At the r²SCAN+SOC level, Ba2 Ca1 Fe2 O9 Ru1 in P-3m1 shows a calculated band-gap energy of 0.0 eV.

According to r²SCAN+D4, the Ag4 Cu3(001) surface in C2/m (22.6 Å film) has a calculated band-gap energy of 0.0 eV.

According to PBEsol, the In1 Pd2 Zn1(110) surface in Fm-3m (11.1 Å film) has a calculated band-gap energy of 0.0 eV.

At the BLYP level, the O6 Ta1 Ti2(001) surface in P4_2/mnm (4.5 Å film) shows a calculated band-gap energy of 0.5 eV.

At the TM level, the Ir1 P1 Te1(100) surface in Pmn2_1 (9.6 Å film) shows a calculated band-gap energy of 0.0 eV.

At the HISS level, the Ca1 Pb2 Te3(10-10) surface in P-3m1 (11.8 Å film) shows a calculated band-gap energy of 1.5 eV.

According to r2SCAN, the (11-20) surface of YNi4GaAl2 in R-3m (6.0 Å film) has a calculated band-gap energy of 0.0 eV.

At the r2SCAN level, Rb2NaBi in Cmcm shows a calculated band-gap energy of 0.3 eV.

At the HISS+SOC level, the ordered Ga0.6Al0.4P0.2Sb0.8(11-20) surface in R3m (6.4 Å film) shows a calculated band-gap energy of 0.8 eV.

According to HSEsol, O4 Sc4 Se4 Ti1 in C2/m has a calculated band-gap energy of 0.6 eV.

According to TPSS, Cl3 Rb1 Sr1 in P4/mbm has a calculated band-gap energy of 5.4 eV.

According to WC, the Au1 La1 Si1 Zn2(100) surface in Imm2 (12.7 Å film) has a calculated band-gap energy of 0.0 eV.

According to HSE06, the Fe8 Sn1(001) surface in I4/mmm (7.1 Å film) has a calculated band-gap energy of 0.0 eV.

At the HSE06 level, the Ag1 S8 V4(001) surface in I-4m2 (9.6 Å film) shows a calculated band-gap energy of 0.0 eV.

At the HISS level, a (100) film of ordered Hf0.5Ti0.5VO4 (about 10 Å thick (on the ordered crystal's own axes), with Se for the outermost O) shows a calculated band-gap energy of 0.0 eV.

At the HSE06 level, the ordered In0.5Al0.5P0.25Sb0.75(010) surface in Cm (4.4 Å film) shows a calculated band-gap energy of 2.1 eV.

According to HSE06, the Ga2 In1 La4(10-11) surface in R-3m (8.9 Å film) has a calculated band-gap energy of 0.0 eV.

According to HSE06, Bi1 Mg5 in R32 has a calculated band-gap energy of 0.0 eV.

At the optB86b-vdW+SOC level, the (110) surface of IrCoGe2 in Fm-3m (4.2 Å film) shows a calculated band-gap energy of 0.0 eV.

According to PBEsol, the Cu1 Nb1 Pt1 Rh1(100) surface in I-4m2 (7.8 Å film) has a calculated band-gap energy of 0.0 eV.

At the PBEsol level, a (100) film of Mo1 V3 (about 9 Å thick ({100} on the underlying cubic axes), with Cr for the outermost V) shows a calculated band-gap energy of 0.0 eV.

At the HSE06+D3(BJ) level, Se1 Te1 W1 in C2/m shows a calculated band-gap energy of 0.0 eV.

At the HSE06 level, the Ru6 Si1 V5(010) surface in Cmmm (19.0 Å film) shows a calculated band-gap energy of 0.0 eV.

According to HSE06, the (010) surface of ZrTi3N2 in Amm2 (3.5 Å film) has a calculated band-gap energy of 0.0 eV.